rev-vdW-DF2 gives CH3CH2CH2CH2 adsorbed on Pt(111) a shortest bond from adsorbate C to surface Pt of 2.10 Å and a C-C bond length within the adsorbate of 1.52 Å.